Computed values

- gas-phase dissociative electron attachment e⁻ + Y(tBu)Cl2 → YCl2 + tBu⁻: B2GP-PLYP-D3(BJ)//ωB97X-D3(BJ) (remark: not checked against measurements) 0 K thermochemical limit for the reaction 2.62 eV
- added Pb atom in a-SiO2, charge q = +1, E_F − E_VBM = E_g/2, mean of the per-cell minimum-energy sites: PBEsol on r2SCAN geometries (remark: not checked against measurements; a learned potential made the glass) solution energy referenced to bulk Pb 1.96 eV, solution energy with a gas-phase Pb atom as reference -1.38 eV